DFT results

Crystal	Symmetry	Theory	Remark	Result
monoclinic SnPt2MoS8	P2/m, no. 10	r2SCAN+rVV10	-	cell volume per atom 19.9 A^3/atom
hexagonal KIrS2	P63/mmc, no. 194	PBEsol	without LO-TO splitting	ω_max(Γ) 349 1/cm